Crystal  Case  Method  QTAIM (Bader) charge of the reacting In atom at the transition state [e]  QTAIM (Bader) charge of the reacting P atom at the transition state [e]  QTAIM (Bader) charge of the reacting Zn atom at the transition state [e]  QTAIM (Bader) charge of the reacting C atom at the transition state [e]
bare InP(110)  reaction ZnEt2 → ZnEt* + Et* (dissociative adsorption), 1.47 nm² cell  r²SCAN+rVV10  0.97  -1.00  0.81  -0.42